Simulation summary

| Crystal | Space group | Case | Method | Remark | Surface energy γ [J/m²] |
|---|---|---|---|---|---|
| Mn3Fe2Co2 | R-3m | (11-20) surface, 6.1 Å film | PBEsol | doubtful | 3.12 |